First-principles data

At the r2SCAN meta-GGA level, a neutral vacant sulfur site (VS) in Zr2CS MAX phase (32-atom cell, from the pure elements) shows an E_form of 4.52 eV.